DFT results

* Cu6 Ni1 Pt1 [P4/mmm]: DFT-LDA (remark: doubtful) density of states within about 0.4 eV of the Fermi energy 0.508 states/eV per atom
* hexagonal Ag2O [P-3m1]: DFT (PBEsol) density of states within about 0.4 eV of the Fermi energy 0.562 states/eV per atom
* lautite (CuAsS) [Pnma], neutral As vacancy, 24-atom cell: DFT (PBEsol) density of states within about 0.4 eV of the Fermi energy 0.291 states/eV per atom
* Ag1 Au3 In1 [P3m1], substitutional zinc on the indium site, 1 out of 6: DFT (PBEsol) (remark: doubtful) density of states within about 0.4 eV of the Fermi energy 0.297 states/eV per atom
* Cu1 O1 [P4_2/mmc], substitutional nitrogen on the oxygen site, N doping level: 12.5%: WC density of states within about 0.4 eV of the Fermi energy 0.504 states/eV per atom
* face-centered cubic Ru: DFT (PBE) density of states within about 0.4 eV of the Fermi energy 1.013 states/eV per atom
* TaMoS3Te [P3m1], neutral Mo vacancy, 24-atom cell: PBE+D3(BJ) density of states within about 0.4 eV of the Fermi energy 0.789 states/eV per atom
* Hf1 N3 Ti2 [P-3m1], substitutional sodium on the hafnium site, 1 out of 4: DFT (PBEsol) density of states within about 0.4 eV of the Fermi energy 0.340 states/eV per atom